{"formula": "cubic LaAlO3", "case": "(111) in-plane biaxial strain of +3%", "xc": "DFT-PBEsol", "conduction-band effective mass [m0]": 0.59}
{"formula": "monoclinic Al3P2As", "sg": "Cm", "xc": "DFT-PBEsol", "remark": "doubtful", "conduction-band effective mass [m0]": 0.32}
{"formula": "orthorhombic Sr2SnS4", "sg": "Ama2", "case": "under uniaxial strain of -2% in the [100] direction", "xc": "DFT-PBEsol", "conduction-band effective mass [m0]": 0.41}
{"formula": "SnSiO4", "sg": "Cmmm", "case": "at 6 GPa", "xc": "DFT-PBE", "conduction-band effective mass [m0]": 0.27}
{"formula": "Bi4Te3Se3", "case": "sheet, +2.25% biaxial strain in its plane", "xc": "DFT-PBE", "conduction-band effective mass [m0]": 0.10}
{"formula": "tetragonal Hf4TiGeSi2O16", "sg": "P-4m2", "xc": "DFT (LDA)", "remark": "doubtful", "conduction-band effective mass [m0]": 8.36}
{"formula": "SnPtS4", "sg": "P-3m1", "xc": "DFT (LDA)", "conduction-band effective mass [m0]": 0.39}
{"formula": "monoclinic Sc3YB2N6", "sg": "Cm", "xc": "DFT-r2SCAN", "conduction-band effective mass [m0]": 1.27}
{"formula": "tetragonal Bi2ScAlO6", "sg": "P4/mmm", "case": "at a pressure of 1.5 GPa", "xc": "DFT-PBEsol", "conduction-band effective mass [m0]": 0.16}
{"formula": "tetragonal LaSiGeTaO8", "sg": "I-4m2", "xc": "AM05", "remark": "doubtful", "conduction-band effective mass [m0]": 2.06}
{"formula": "CTi2O6", "sg": "C2", "xc": "DFT (LDA)", "remark": "doubtful", "conduction-band effective mass [m0]": 1.84}
{"formula": "HfPtS4", "sg": "P2/m", "case": "-3.6% biaxial strain in the (100) plane, other dimensions held", "xc": "r2SCAN+rVV10", "remark": "doubtful", "conduction-band effective mass [m0]": 0.60}